When Si on As's site next to interstitial H in zinc-blende GaAs (F-43m) (in its lowest form at each charge) is calculated with hybrid DFT (HSE06) (remark: it may have changed its form), the formation energy relative to the unstrained crystal at -2% biaxial strain in the (001) plane, most stable orientation, defect charge 0 is 88 meV.
When As_Si–Pt_Si in diamond cubic elemental silicon (in its lowest form at each charge) is calculated with hybrid DFT (HSE06) (remark: the spin is unsure; a charge isn't stable at this strain), the change in defect formation energy at -2% biaxial strain in the (001) plane, most favorable orientation, charge state -1, Fermi level at the VBM is -276 meV.